Calculated properties

* ScPd₄As₂ (P4₂/mnm), As-site Pb (Pb_As), 1 in 8: r²SCAN-L DOS near E_F (about ±0.4 eV) 0.582 states/eV per atom
* ScPt₂Si(110) (Cmcm), 10.3 Å film: r2SCAN meta-GGA DOS near E_F (about ±0.2 eV) 0.367 states/eV per atom
* ordered Cd₀.₅Zn₀.₅S₀.₇₅Te₀.₂₅(11-20) (R3m), 10.1 Å film: GAM E_vac − E_VBM 5.2 eV
* Hf₃PdCoCuAl₃ (P-6): r2SCAN meta-GGA (remark: doubtful: the average over energy may be far from the value at the Fermi level itself, and can even change the other way) DOS near E_F (about ±0.4 eV) 0.392 states/eV per atom